[PBEsol ΔSCF on r2SCAN+rVV10 geometries] bare Co(0001), surface Co atom (bonded to 9 Co, and to Cl of the adsorbate; level with the adsorbate-free surface's top heavy atom; one of 2 alike) beside reacted ClF3 (split into Cl (on Co) and 3 × F (on Co)), coverage 1.19 per nm² (remark: its lab check passed, but had no case like this; other products may be lower; about the mean of a spin-split line): binding energy offset of the cobalt 2p3/2 photoemission peak from the substrate's own peak = -0.26 eV
[RPBE ΔSCF on r2SCAN+rVV10 geometries] uncovered (111) face of CoSi2 with a terminal silicon–cobalt–silicon trilayer, surface Co atom (bonded to 7 Si, and to Zn of the adsorbate; 0.6 Å below the adsorbate-free surface's top heavy atom) beside reacted ZnMe2 (split into CH3Zn (on Co) and CH3 (on Si)), coverage 0.91 × 10¹⁴ cm⁻² (remark: its lab check passed, but had no case like this; other products may be lower): binding energy offset of the cobalt 2p3/2 photoemission peak from the substrate's own peak = -0.15 eV